First-principles data

Task: estimate the LDA result for a freestanding sheet of GeSb2S4 (lattice fixed to that of GeSb2Se4) (remark: doubtful).
Answer: work function Φ 5.51 eV

Q: What does PBE give for monoclinic MoVNbSc in Pm (uniaxial [100] strain of +1.5%)?
A: The distance from Sc to its farthest first-shell neighbor is 3.531 Å and the average transverse strain is -0.538 %.

Q: What does PBEsol+U give for rhombohedral Mn2Sr3O8 in R-3m?
A: The net spin moment is 0.31 μB per atom.

Task: estimate the PBE result for tetragonal PbRuSr2O6 in I4/m (remark: doubtful: it includes the strain energy of another functional's geometry).
Answer: ΔEf -1.67 eV per atom

Q: What does LDA give for trigonal AlGa2P2Sb in P3m1?
A: The C44 is 38.34 GPa, the Hill-averaged Poisson ratio is 0.263, the empirical Vickers hardness estimate is 6.292 GPa, the longitudinal sound speed in the polycrystalline material is 5.472 km s⁻¹, the polycrystalline transverse sound velocity is 3.102 km s⁻¹ and the elastic Debye temperature θD is 364.4 K.

Task: estimate the optB86b-vdW result for rhombohedral Mo3WZrHf in R3m (+3% isotropic strain within the (0001) plane).
Answer: density of states within about 0.2 eV of the Fermi energy 0.530 states/eV per atom

Q: What does rev-vdW-DF2 give for orthorhombic WAu2S4 in Ima2?
A: The calculated VBM–CBM gap is 0.00 eV.

Task: estimate the r²SCAN result for cubic FeCo3 in Pm-3m.
Answer: density of states within about 0.2 eV of the Fermi energy 0.586 states/eV per atom, ⟨vF⟩ 4.739 10⁵ m/s, spin polarization near the Fermi level -57.88 % and largest on-site spin moment 2.870 Bohr magnetons

Task: estimate the MACE-MPA-0 (machine-learned potential) result for monoclinic PdPtTi2Si4 in Pm (-3.6% isotropic strain within the (100) plane) (remark: doubtful: it relaxed to a cell whose proportions differ from the given one's by over 8%).
Answer: strain energy -2.023 meV/atom and average in-plane stress (tensile positive) 0.390 GPa

Task: estimate the PBEsol result for PrOs4P12 in Im-3.
Answer: net spin moment 0.09 μB per atom

Task: estimate the PBE result for gamma-MoC in P-6m2 (at 9 GPa).
Answer: ab-plane ρ × λ 15.27 10⁻¹⁶ Ω m² and product of resistivity and electron mean free path along the c direction 18.58 10⁻¹⁶ Ω m²

Q: What does GFN1-xTB (tight binding) give for orthorhombic AlGa3P3Sb in Pmm2?
A: The G_VRH is 29.87 GPa, the aggregate Young's modulus Y (VRH) is 78.07 GPa, the Hill-averaged Poisson ratio is 0.307, the empirical Vickers hardness estimate is 4.510 GPa, the longitudinal sound speed in the polycrystalline material is 5.197 km s⁻¹ and the polycrystalline transverse sound velocity is 2.742 km s⁻¹.

Task: estimate the r²SCAN result for monoclinic SiGe3O8 in C2.
Answer: mh* (harmonic average over directions) 2.714 mₑ

Q: What does r²SCAN give for tetragonal GaInN2 in P-4m2?
A: The cell volume per atom is 13.4 A^3/atom.

Q: What does MACE-MPA-0 (machine-learned potential) give for CuAu-ordered Ga2PAs in P-4m2 (+1.6% biaxial strain in the (001) plane)?
A: The cell volume per atom is 22.6 A^3/atom.

Q: What does HSE03 give for graphite (C) in P63/mmc (+2% biaxial strain in the (0001) plane)?
A: The calculated VBM–CBM gap is 0.00 eV.
Experimentally, unstrained C (graphite, P63/mmc) has a band gap of 0.0 eV (0 K).

Task: estimate the PBE result for In2BP2As in Imm2.
Answer: electron effective mass 0.28 mₑ

Q: What does PBE give for Zr6Ni16Si7 in Fm-3m?
A: The lattice parameter along the a axis is 11.45 Å.
In experiments on Zr6Ni16Si7 (Fm-3m), a = 11.47 Å (G phase, Mg6Mn23 type).

Q: What does LDA give for ScGa2N3 in P3m1?
A: The ΔEf is -1.11 eV per atom.

Q: What does PBE give for TiPdAl2 in Fm-3m (at 4.5 GPa) (remark: doubtful)?
A: The net spin moment is 0.00 μB per atom.

Task: estimate the r2SCAN+rVV10 result for hexagonal Mo2WNbSe8 in P-6m2 (uniaxial [1-100] strain of +0.75%).
Answer: cell volume per atom 21.2 A^3/atom

Q: What does HSEsol give for hexagonal GaInY2O6 in P-6m2 (at 8 GPa)?
A: The calculated VBM–CBM gap is 4.07 eV.

Task: estimate the PBEsol result for HfZrC2 in R-3m (+0.8% biaxial strain in the (11-20) plane).
Answer: density of states within about 0.2 eV of the Fermi energy 0.151 states/eV per atom, ⟨vF⟩ 5.883 10⁵ m/s, strain energy 2.593 meV/atom and average in-plane stress (tensile positive) 4.227 GPa

Task: estimate the PBEsol result for beta-Zr2N2S (uniaxial [1-100] strain of +3%).
Answer: electron effective mass 0.44 mₑ